## Rb3AcO3 in No. 74
r2SCAN+rVV10 shifted to the HSE06 gap results
refractive index along the a axis at 589 nm: 1.86
n_b(589 nm): 1.82
refractive index for 589 nm light polarised parallel to the c-axis: 1.90